DFT results

## InF3(01-12), ligand transfer F* + Ga(NMe2)3 → NMe2* + GaF(NMe2)2, which hands NMe2 to a top In atom (originally bonded to 6 F), 1.17 nm² cell
r2SCAN+rVV10 results
remark: a structure isn't fully relaxed; its electronic state is in doubt; the product has a lower form
d_N-In (new bond, product): 2.07 angstrom